DFT results

When Si transport along the coincidence interface of Rh(111) with SiO2(0001) (α-quartz, O-terminated) (domain-matched at 13:4 surface unit cells, 13.9° twist, SiO2 carrying strains of -1.5% and -1.5%) is calculated with RPBE (remark: the same calculation in r2SCAN missed its lab check; an idealized interface), the migration barrier of the pair of substitutional Si and a vacancy on Rh sites (along [-101]) is 1.63 eV and the migration barrier of the pair of substitutional Si and a vacancy on Rh sites (along [1-21]) is 1.63 eV.